First-principles data

Calculations on C on the N site (C<sub>N</sub>) in wurtzite aluminum nitride (space group P6<sub>3</sub>mc) (charge 0, spin 1/2, about Cs symmetry, nucleus: N with 4 Al at 1.89 to 1.92 Å, 3.01 Å from the atom with the most spin, mean of 2 alike) with DFT-HSE06 yield an isotropic hyperfine parameter A<sub>iso</sub> of ¹⁴N of 5.59 MHz, a dipolar hyperfine coupling T of ¹⁴N (A∥ = A<sub>iso</sub> + 2T) of 2.72 MHz, a C<sub>Q</sub>(¹⁴N) of 0.24 MHz, an electric field gradient asymmetry parameter of 0.54, a local spin population from Voronoi analysis of 0.049 electrons and a N<sub>s</sub>↑ − N<sub>s</sub>↓ in the atom's PAW sphere of 0.003 electrons.
With r2SCAN on HSE06 geometries, we obtain for interstitial H (H<sub>i</sub>) in β-silicon nitride (space group P6<sub>3</sub>/m) (charge 0, spin 1/2, about C3h symmetry, nucleus: N with 3 Si at 1.74 Å, 2.8 Å from the atom with the most spin, mean of 6 alike) (remark: this charge is never the stable one; in a test radical the isotropic part was over 25% off the all-electron value) an isotropic hyperfine parameter A<sub>iso</sub> of ¹⁴N of 0.36 MHz and a dipolar hyperfine coupling T of ¹⁴N (A∥ = A<sub>iso</sub> + 2T) of 0.71 MHz.
Calculations on Li on Ga's site in wurtzite GaN (space group P63mc) (charge 0, spin 1, about Cs symmetry, nucleus: N with 3 Ga at 1.95 Å and 1 Li at 2.33 Å, with the most spin, mean of 2 alike) with DFT-HSE06 yield an isotropic hyperfine parameter A<sub>iso</sub> of ¹⁴N of 13.3 MHz, a dipolar hyperfine coupling T of ¹⁴N (A∥ = A<sub>iso</sub> + 2T) of 17.6 MHz, a C<sub>Q</sub>(¹⁴N) of 4.29 MHz, an electric field gradient asymmetry parameter of 0.04, a local spin population from Voronoi analysis of 0.761 electrons and a N<sub>s</sub>↑ − N<sub>s</sub>↓ in the atom's PAW sphere of 0.019 electrons.
With PBEsol on HSE06 geometries, we obtain for Fe on the Si site (Fe<sub>Si</sub>) in sinoite (disilicon dinitride oxide) (charge 0, spin 2, about C1 symmetry, nucleus: N with 2 Si at 1.73 Å and 1 Fe at 1.81 Å, 1.81 Å from the atom with the most spin) an isotropic hyperfine parameter A<sub>iso</sub> of ¹⁴N of 3.56 MHz, a dipolar hyperfine coupling T of ¹⁴N (A∥ = A<sub>iso</sub> + 2T) of -1.35 MHz and a local spin population from Voronoi analysis of 0.143 electrons.
With DD-PBE0 on HSE06 geometries, we obtain for N on the O site neighboring a vacancy on the Zn sublattice (N<sub>O</sub>–V<sub>Zn</sub>) in wurtzite zinc(II) oxide (charge -2, spin 1/2, about Cs symmetry, nucleus: N with 3 Zn at 1.90 to 1.91 Å, part of the defect and with the most spin) an isotropic hyperfine parameter A<sub>iso</sub> of ¹⁴N of 34.9 MHz, a dipolar hyperfine coupling T of ¹⁴N (A∥ = A<sub>iso</sub> + 2T) of 39.1 MHz, a C<sub>Q</sub>(¹⁴N) of 4.93 MHz and a local spin population from Voronoi analysis of 0.897 electrons.
With PBEsol on HSE06 geometries, we obtain for C on the B site (C<sub>B</sub>) in cubic boron nitride (charge 0, spin 1/2, about C3v symmetry, nucleus: N with 3 B at 1.49 Å, 2.04 Å from the atom with the most spin) (remark: this charge is never the stable one) an isotropic hyperfine parameter A<sub>iso</sub> of ¹⁴N of 69.6 MHz, a dipolar hyperfine coupling T of ¹⁴N (A∥ = A<sub>iso</sub> + 2T) of 9.28 MHz, a C<sub>Q</sub>(¹⁴N) of -0.78 MHz and a local spin population from Voronoi analysis of 0.173 electrons.